Calculations on Er on Si's site in diamond cubic Si (Fd-3m) (charge -1, Er relaxed off the site) with HSE (remark: from a small supercell, whose images affect the defect strongly; rough, as an atom is too loosely held to be harmonic) yield an on-site force constant of Er (softest direction) of 5.2 eV/Å², an on-site force constant of Er (intermediate direction) of 5.2 eV/Å² and an on-site force constant of Er (stiffest direction) of 11.6 eV/Å².